DFT results

Formula	Space group	Case	Theory	Remark	Surface energy [J/m²]
Ba6 Mg23 (111)	Fm-3m, cubic	-	DFT (r2SCAN)	-	0.60
Be2 S3 Zn1 (100)	Fdd2, orthorhombic	-	DFT (r2SCAN)	-	0.61
Cu5 In1 (11-21)	P-62m, hexagonal	-	DFT (r2SCAN)	-	1.33
Ca1 N2 Si2 Sr2 (011)	P21/m, monoclinic	-	DFT (r2SCAN)	-	0.85
Hf2 Hg1 (103)	I4/mmm, tetragonal	-	r²SCAN+rVV10	-	1.91
K2 O4 Zn3 (221)	C2/c, monoclinic	-	DFT (r2SCAN)	-	0.64
Mg2ZnS3	Cmc21	(310) surface	r²SCAN+rVV10	-	0.68
Ga1 N1 O2 Zn2 (100)	Cmc21, orthorhombic	-	DFT (r2SCAN)	-	0.95
Co1 Sb2 Sc6 (21-30)	P-62m, hexagonal	-	DFT (r2SCAN)	-	1.14
Al4 Be1 Cl2 Na8 O24 Si7 (211)	P-4, tetragonal	-	DFT (r2SCAN)	perhaps lowered by a distortion	1.06
Cu2 Mg1 Se3 Si1 Te1 (010)	Cm, monoclinic	-	DFT (r2SCAN)	-	0.55
B4 Ga8 O18 (100)	Cm, monoclinic	-	DFT (r2SCAN)	may be polar	0.92